Q: What does DD-r2SCAN give for the point defect Ir_Hf in monoclinic hafnium oxide (μ_tot(q = +2) = 3 μB, μ_tot(q = +1) = 2 μB, q = +1 in a metastable atomic configuration) (remark: the spin is unsure)?
A: The mass-weighted displacement ΔQ between charge states +2 and +1 is 2.00 amu^½ Å and the maximum atomic displacement between charge states +2 and +1 is 0.16 Å.